First-principles data

transition-state theory on r2SCAN+rVV10 gives the reaction Hf(NEtMe)4 → C12H31HfN4* + H* (by C-H scission; Hf(NEtMe)4 = tetrakis(ethylmethylamido)hafnium) at a full inhibitor layer of butanethiol (bound by BuSH → C4H9S* + ½ H2; 6.1 per nm²), less one molecule per cell, on bare Cu(111) surface (lateral cell area 1.48 nm², under 10 Pa of gas) (remark: not checked against measurements; a surface atom is drawn up, over an unknown barrier; an unconfirmed saddle; assumes that the H is carried off; with estimated vibrations) a log10 of the net rate per site in s⁻¹, ignoring competing reactions (150 °C) of -24.2, a log10 of the net rate per site in s⁻¹, ignoring competing reactions (250 °C) of -20.4 and a log10 of the net rate per site in s⁻¹, ignoring competing reactions (350 °C) of -17.8.
transition-state theory on ωB97M-V//r2SCAN+rVV10 gives the reaction N-[C2H6ClSi]* + Ru(EtCp)2 → N-Ru(EtCp)* + [C2H6ClSi]EtCp (Ru(EtCp)2 = bis(ethylcyclopentadienyl)ruthenium) at a full inhibitor layer of dichlorodimethylsilane (bound by SiMe2Cl2 + H* → SiC2H6Cl* + HCl; 2.6 per nm²) on amorphous Si3N4 with 4.3 NH2 and 4.3 NH per nm² (1.16 nm² cell, gas at 10 Pa) (remark: not checked against measurements; from a constrained structure, not a true saddle; its edge-sharing tetrahedra may be unusually reactive; one patch of a glass that a learned potential made; the final products' energy is unknown; the slab has a lower form; with estimated vibrations) a log10 of the net rate per site in s⁻¹, ignoring competing reactions (150 °C) of -65.1, a log10 of the net rate per site in s⁻¹, ignoring competing reactions (250 °C) of -53.0 and a log10 of the net rate per site in s⁻¹, ignoring competing reactions (350 °C) of -44.7.
transition-state theory on r2SCAN+rVV10 predicts that the reaction O-H* + Ru(EtCp)2 → O-Ru(EtCp)* + EtCpH (Ru(EtCp)2 = bis(ethylcyclopentadienyl)ruthenium) at a full inhibitor layer of benzoic acid (bound by PhCOOH + OH* → C7H5O2* + H2O; 0.7 per nm²) on model SiOCH: methylated a-SiO$_2$, 2.8 Si-CH$_3$ nm⁻², 1.4 OH nm⁻² (lateral cell area 1.45 nm², under 10 Pa of gas) (remark: not checked against measurements; an unconfirmed saddle; one patch of a glass that a learned potential made; the separated products may be too high; the slab may have a lower form; with estimated vibrations) has a log10 of the net rate per site in s⁻¹, ignoring competing reactions (150 °C) of -24.2, a log10 of the net rate per site in s⁻¹, ignoring competing reactions (250 °C) of -18.7 and a log10 of the net rate per site in s⁻¹, ignoring competing reactions (350 °C) of -15.1.
transition-state theory on optB88-vdW//r2SCAN+rVV10 gives the reaction HfCp(NMe2)3 → Hf(C5H5)(NMe2)2* + NMe2* (HfCp(NMe2)3 = (cyclopentadienyl)tris(dimethylamido)hafnium) on bare W(110) surface (lateral cell area 1.13 nm², under 10 Pa of gas) (remark: r2SCAN+rVV10 missed its lab check on sticking probabilities; crowded by its periodic images; the adsorbed molecule has a nearly broken bond; the product can fall back, so it assumes a further step that takes 1 s; with estimated vibrations) a log10 of the net rate per site in s⁻¹, ignoring competing reactions (150 °C) of -1.3, a log10 of the net rate per site in s⁻¹, ignoring competing reactions (250 °C) of 0.7, a log10 of the net rate per site in s⁻¹, ignoring competing reactions (350 °C) of 0.6 and a log10 of the net rate per site in s⁻¹, ignoring competing reactions (450 °C) of 0.2.
transition-state theory on ωB97M-V//r2SCAN+rVV10 predicts that the reaction O-[C3H9Si]* + Ru(EtCp)2 → O-Ru(EtCp)* + [C3H9Si]EtCp (Ru(EtCp)2 = bis(ethylcyclopentadienyl)ruthenium) at a full inhibitor layer of (dimethylamino)trimethylsilane (bound by SiMe3(NMe2) + H* → SiC3H9* + C2H7N; 3.4 per nm²) on Si(100)-(2×1), with one OH and one H on each dimer, and every OH on the same side of the row (1.18 nm² cell, gas at 10 Pa) (remark: not checked against measurements; crowded by its periodic images; from a constrained structure, not a true saddle; the final products' energy is unknown; with estimated vibrations) has a log10 of the net rate per site in s⁻¹, ignoring competing reactions (150 °C) of -75.7, a log10 of the net rate per site in s⁻¹, ignoring competing reactions (250 °C) of -61.9 and a log10 of the net rate per site in s⁻¹, ignoring competing reactions (350 °C) of -52.5.
transition-state theory on optB88-vdW//r2SCAN+rVV10 gives the reaction MoCl4* + H2 → MoHCl3* + HCl on amorphous HfO2 with 6.7 OH per nm², carrying the product of MoCl5 → MoCl4* + Cl* (1.19 nm² cell, gas at 10 Pa) (remark: not checked against measurements; one patch of a glass that a learned potential made) a log10 of the net rate per site in s⁻¹, ignoring competing reactions (150 °C) of -11.5, a log10 of the net rate per site in s⁻¹, ignoring competing reactions (250 °C) of -8.5, a log10 of the net rate per site in s⁻¹, ignoring competing reactions (350 °C) of -6.6 and a log10 of the net rate per site in s⁻¹, ignoring competing reactions (450 °C) of -5.3.
transition-state theory on HSE06-D3(BJ)//r2SCAN+rVV10 gives the reaction CF3COOH → C2O2F3* + H* on amorphous Al$_2$O$_3$ with 7.2 OH/nm² (lateral cell area 1.11 nm², under 10 Pa of gas) (remark: r2SCAN+rVV10 missed its lab check on sticking probabilities; no saddle was found; one patch of a glass that a learned potential made; the product can fall back, so it assumes a further step that takes 1 s; the slab has a lower form) a log10 of the net rate per site in s⁻¹, ignoring competing reactions (150 °C) of 4.3, a log10 of the net rate per site in s⁻¹, ignoring competing reactions (250 °C) of 1.6, a log10 of the net rate per site in s⁻¹, ignoring competing reactions (350 °C) of -0.9 and a log10 of the net rate per site in s⁻¹, ignoring competing reactions (450 °C) of -2.7.
transition-state theory on optB88-vdW//r2SCAN+rVV10 gives the reaction C5H7O2* + H2O → Hacac + OH* at a full inhibitor layer of acetylacetone (enol) (bound by Hacac → C5H7O2* + ½ H2; 3.3 per nm²) on bare Mo(110) surface (lateral cell area 1.54 nm², under 10 Pa of gas) (remark: r2SCAN+rVV10 missed its lab check on layers' densities and losses; a higher saddle may lie on the way; includes a rearrangement of the surface; the loss may only thin the layer; the reference surface relaxed to a lower form; with estimated vibrations) a log10 of the net rate per site in s⁻¹, ignoring competing reactions (150 °C) of -10.9, a log10 of the net rate per site in s⁻¹, ignoring competing reactions (250 °C) of -7.2, a log10 of the net rate per site in s⁻¹, ignoring competing reactions (350 °C) of -4.8 and a log10 of the net rate per site in s⁻¹, ignoring competing reactions (450 °C) of -3.2.
transition-state theory on optB88-vdW//r2SCAN+rVV10 gives the reaction Ru(EtCp)2 → C14H17Ru* + H* (by C-H scission; Ru(EtCp)2 = bis(ethylcyclopentadienyl)ruthenium) at a full inhibitor layer of ethanethiol (bound by EtSH → C2H5S* + ½ H2; 6.3 per nm²) on bare Ru(0001) surface (lateral cell area 1.57 nm², under 10 Pa of gas) (remark: not checked against measurements; a higher saddle may lie on the way; an unconfirmed saddle; assumes that the H is carried off; with estimated vibrations) a log10 of the net rate per site in s⁻¹, ignoring competing reactions (150 °C) of -23.7, a log10 of the net rate per site in s⁻¹, ignoring competing reactions (250 °C) of -19.5 and a log10 of the net rate per site in s⁻¹, ignoring competing reactions (350 °C) of -16.6.
transition-state theory on optB88-vdW//r2SCAN+rVV10 gives the reaction SiMe(NMe2)3 → C7H20N3Si* + H* (by C-H scission, with the H going to the surface's N; SiMe(NMe2)3 = tris(dimethylamino)(methyl)silane) on pristine TiN(100) (lateral cell area 1.16 nm², under 10 Pa of gas) (remark: r2SCAN+rVV10 missed its lab check on sticking probabilities; the product can fall back, so it assumes a further step that takes 1 s; with estimated vibrations) a log10 of the net rate per site in s⁻¹, ignoring competing reactions (150 °C) of -15.8, a log10 of the net rate per site in s⁻¹, ignoring competing reactions (250 °C) of -16.3, a log10 of the net rate per site in s⁻¹, ignoring competing reactions (350 °C) of -16.6 and a log10 of the net rate per site in s⁻¹, ignoring competing reactions (450 °C) of -16.9.